Formula & Space group & System & Theory & Remark & Result \\
\hline
F$_{2}$ adsorption complex on O-terminated TiN(111), with the O overlayer continuing the N sublattice at 1 ML and one third of its atoms bonded to H & - & coverage 1.08 per nm², reacted: split into 2 × F (on Ti), 1 F-F bond opened & rev-vdW-DF2 & an idealized termination & length of the shortest adsorbate-to-surface F-Ti bond 1.81 Å \\
reaction Ru(acac)2(CO)2(g) → Ru(s) + 5/2 C2H4(g) + 6 CO(g) + CH4(g) & - & acac: acetylacetonate & CCSD(T) with measured sublimation enthalpies & - & Δ$_{r}$H(298 K) 4.84 eV \\
gaseous VO(OiPr)⁻ & - & quartet, anion of: isopropoxooxovanadium & B2GP-PLYP-D3(BJ)//ωB97X-D3(BJ) & the doublet is spin-contaminated, so the true gap may differ much & ΔE$_{elec}$ (doublet − quartet) 0.41 eV \\
amorphous 5:1:3 indium-gallium-zinc oxide & - & O atom (bonded to 3 In and 1 Zn at 1.98 to 2.44 Å), quenched structure 2, no defects & HSE06 on r2SCAN geometries & such values missed their lab check; a learned potential made the glass & ¹⁷O NMR quadrupolar coupling parameter C_Q 3.85 MHz \\
shorted MIM capacitor with a wurtzite Al$_{0.86}$Sc$_{0.14}$N(0001) dielectric and Pt(111) electrodes & - & thickness 8 cation planes, cation-ordered alloy (zigzag chains of the less abundant cation), fcc-Pt strained in plane to the ferroelectric, atomically sharp interfaces, monodomain & r2SCAN+rVV10 & the same calculation in HSE06 missed its lab check & electron barrier Φ$_{e}$ at the interface with negative bound polarization charge 2.43 eV; φ$_{Bn}$ at the interface where P points from the film into the electrode 2.66 eV; depth of the valence-band maximum below the electrode Fermi level (P away from the interface) 1.51 eV; p-type SBH (polarization into the interface) 1.28 eV \\
Cu at the Σ = 5 (310)[001] symmetric tilt grain boundary in bcc Mo & - & substituted for Mo, areal solute concentration 6.37 atoms/nm² & r2SCAN + Landauer transport & this method missed its lab check on pure metals' clean boundaries; the solute changed the boundary's structure; may not be converged & excess specific resistance relative to the clean boundary 0.296 fΩ m²; resistance–area product (RA) 0.964 fΩ m²; R̄ 54.2 %; area-normalized Landauer conductance 0.5622 ×10¹⁵ S/m² \\
the gas-phase reaction Al(OEt)3 + H2O → Al(OH)(OEt)2 + EtOH & - & - & transition-state theory on r2SCAN-D4//PBE0-D3(BJ) & not checked against measurements; the saddle lies below the separated products; the reactants first form a complex; the barrier from the reactants' complex may be much higher; at the collision or kT/h limit & log10 k$_{eff}$ (s⁻¹) per molecule at 100 Pa co-reactant pressure and 400 °C 6.9 \\
wurtzite GaN & - & O interstitial, charge-neutral & HSE & - & interatomic distance r_O–N (2nd nearest N) 2.44 Å; O–N stretching force constant for the 2nd nearest N atom 4.3 eV/Å² \\
NbI$_{3}$ & P6$_{3}$/mcm & - & rev-vdW-DF2 & has imaginary modes; open d shells are described poorly without a U & d$_{min}$(I-Nb) 2.842 Å; minimum Nb-Nb distance 3.135 Å \\
aqueous cleavage of the Si-O bond of SiH-O at a corner of the cage Si4O6, whose other corners bear H (a cluster model of hydrogen silsesquioxane) by water & - & +3 explicit H2O, pure H2O, associative & ωB97M-V/SMD//B3LYP-D4 & this method missed its lab check & Gibbs free energy of association of the separated reactants into the reactant complex at 25 °C 27.4 kJ mol⁻¹; relative Gibbs energy of intermediate 1 (adduct, 25 °C, separated reactants = 0) 22.3 kJ mol⁻¹; ΔG of the second intermediate vs. separated reactants (adduct, 25 °C) 52.9 kJ mol⁻¹; G(product complex) − G(separated reactants) at 25 °C -53.6 kJ mol⁻¹ \\
P21/c Hf$_{0.25}$Zr$_{0.75}$O$_{2}$ with 6.25% of the cations replaced by Ce & - & fully relaxed, single Zr$_{23}$Hf$_{7}$Ce$_{2}$O$_{64}$ SQS & r²SCAN & not checked against measurements & energy relative to the polar o-phase (Pca2_1) -39.1 meV per formula unit \\
near-interface Si dangling bond with two C and one N back-bonds at nitrided SiO$_{2}$ on 4H-SiC(11$\bar{2}$0) & - & 0.6 Å into the 4H-SiC from interface 1, total charge 0, reaction: Si-H + NH3 → Si-NH2 + H2 & r²SCAN & one path at one site in one model; not checked against measurements & relative energy of the initial configuration (zero: neutral passivated defect alone + gaseous NH$_{3}$) 0.72 eV; ΔE$_{TS}$ relative to a lone neutral passivated DB and NH$_{3}$ gas 4.30 eV; ΔE of the final state (reference: passivated site alone at q = 0 and free NH$_{3}$) 0.01 eV \\
(10$\bar{1}$4) MgCl$_{2}$ surface & - & reaction Mg* + 2 Cl* + H2(g) → Mg vacancy + MgHCl(g) + HCl(g) at a top Mg atom (originally bonded to 5 Cl), 1.56 nm² supercell & HSE06-D3(BJ)//r2SCAN+rVV10 & r2SCAN+rVV10 missed its lab check on which materials etch & overall ΔE per removed atom 5.26 eV \\
monoclinic HfO$_{2}$ & P2$_{1}$/c & substitutional Ca impurity at the Hf site, -2 charge state, excluding phonon scattering by free carriers, isotropic average & HSE06 (partly with r2SCAN force constants) + T-matrix and Boltzmann transport & the same calculation in r2SCAN missed its lab check on dopants that give free carriers; the defect's scattering is probably a little low; the host's anharmonic force constants fit less well than usual & phonon thermal conductivity at room temperature and a defect density of 1 × 10¹⁷ cm⁻³ 13.1 W/m·K; k$_{L}$ (300 K, defect conc. 1e18 cm⁻³) 13.0 W/m·K; 300 K lattice thermal conductivity at a defect density of 1E19 cm-3 12.9 W/m·K; 300 K lattice thermal conductivity at a defect density of 1E20 cm-3 11.6 W/m·K; lattice thermal conductivity κ$_{L}$ (300 K, 1e21 defects/cm³) 7.21 W/m·K \\
the gas-phase dissociative ionization e⁻ + Ti(OMe)4(OH2) → Ti(OMe)4 + H2O⁺ + 2 e⁻ & - & - & B2GP-PLYP-D3(BJ)//ωB97X-D3(BJ) & not checked against measurements & thermochemical reaction threshold ΔE(0 K) 12.81 eV \\
an O vacancy holding two H in amorphous In-Ga-Zn oxide (In:Ga:Zn = 3:1:2) & - & mean over sites & r²SCAN & a learned potential made the glass; not checked against measurements; in r2SCAN it would probably ionise first at some sites & minimum single-hop migration barrier of H among metal sites, q = 0 0.78 eV \\